DFT results

SnPb$_2$CGe$_2$ in I$\bar{4}$m2, No. 119; MS-B86bl; DOS within ~0.2 eV of E$_F$: 0.277 states/eV per atom
ordered Ta$_{1.5}$Nb$_{2.5}$Au in Amm2, No. 38, at 2 GPa; r2SCAN+D3(BJ)-ATM+SOC; DOS within ~0.2 eV of E$_F$: 0.883 states/eV per atom
RbAgZnO2 in I4mm; N12; DOS within ~0.2 eV of E$_F$: 0.095 states/eV per atom; G$_H$: 8.99 GPa; Hill-averaged Young's modulus: 24.99 GPa; C$_{11}$: 60.19 GPa; C$_{12}$: 30.60 GPa; C$_{13}$: 16.36 GPa
ordered Si$_{0.5}$Ge$_{0.5}$ in R3, No. 146, at 5 GPa; GAM; DOS within ~0.2 eV of E$_F$: 0.093 states/eV per atom
ZnSbS in Pmn2$_1$, No. 31; PBEsol; DOS within ~0.2 eV of E$_F$: 0.145 states/eV per atom; Drude plasma energy ħω_p averaged over directions: 3.706 eV; orientation-averaged ρλ product: 36.34 10⁻¹⁶ Ω m²
TiPtS2Se2 in P-3m1; rVV10; DOS within ~0.2 eV of E$_F$: 0.403 states/eV per atom; G$_H$: 23.73 GPa; Hill-averaged Young's modulus: 60.33 GPa; C$_{11}$: 124.2 GPa; C$_{12}$: 39.19 GPa; C$_{13}$: 23.10 GPa
ZrRuCu$_2$ in P4/mmm, No. 123; LDA+SOC; DOS within ~0.2 eV of E$_F$: 0.209 states/eV per atom; average band velocity magnitude at E$_F$: 4.324 10⁵ m/s
WTiC$_2$ in Amm2, No. 38; HSE06; DOS within ~0.2 eV of E$_F$: 0.197 states/eV per atom
GaAl$_3$N$_3$Bi in P3m1, No. 156; BEEF-vdW; DOS within ~0.2 eV of E$_F$: 0.168 states/eV per atom
MgZrZn in P4/nmm, No. 129, +2.4% biaxial strain in the (001) plane; LDA; DOS within ~0.2 eV of E$_F$: 0.691 states/eV per atom; mean biaxial stress (tension positive): 1.193 GPa
Mo$_2$CuRuNi$_2$Ga$_2$ in C222, No. 21; PBEsol; DOS within ~0.2 eV of E$_F$: 0.790 states/eV per atom; G$_H$: 50.25 GPa; Hill-averaged Young's modulus: 140.1 GPa; ν (Hill average): 0.394; v$_L$ (polycrystal): 5.416 km s⁻¹; transverse wave speed c$_T$ in a polycrystalline solid: 2.266 km s⁻¹
Y$_6$Al$_2$O in Fm$\bar{3}$m, No. 225; SCAN+rVV10 (remark: doubtful: the average over energy may be far from the value at the Fermi level itself, and can even change the other way); DOS within ~0.2 eV of E$_F$: 0.843 states/eV per atom
MoFe3Si2 in P4/mmm, -0.8% uniaxial strain along [001]; HSE06; DOS within ~0.2 eV of E$_F$: 0.266 states/eV per atom; E(ε) − E(0): 0.950 meV/atom; uniaxial stress (tension positive): -3.497 GPa
LaTi2In3 in P4/mmm, on the lattice of LaSc2In3; r2SCAN; DOS within ~0.2 eV of E$_F$: 0.781 states/eV per atom; DOS spin polarization near E$_F$: 13.58 %; largest on-site spin moment: 1.138 μ_B
1T-SiTe$_2$; HISS+SOC; DOS within ~0.2 eV of E$_F$: 0.256 states/eV per atom; average band velocity magnitude at E$_F$: 4.903 10⁵ m/s
GeP in P-6m2; LDA (VWN); DOS within ~0.2 eV of E$_F$: 0.431 states/eV per atom; average band velocity magnitude at E$_F$: 10.70 10⁵ m/s